Q: What does BLYP give for cubic PdPtSi (F-43m, cubic)?
A: The enthalpy of formation is -0.5 eV per atom.